Calculated properties

HSE predicts that the (101̄0) face of Rh₂V₃Ta₃ (R32) (t_film = 4.0 Å) has a work function of 4.06 eV.

SG4 predicts that a sheet of W2ReS4Se2 (Cm) (2 layers) (remark: doubtful) has a work function of 3.94 eV.

DFT-LDA gives the (100) surface of YRh2Ga2 (P4/nmm) (4.2 Å film) a work function of 4.13 eV.

HSE predicts that the (001) surface of Ba4PtP (C2/c) (6.3 Å film) has a work function of 2.28 eV.